Computed values

Pb₂PdLa [P4/mmm] by rSCAN (remark: doubtful: it includes the strain energy of another functional's geometry) -> enthalpy of mixing ΔH_mix from the Pm3̄m end members LaPb₃ and LaPd₃ 150.8 meV/atom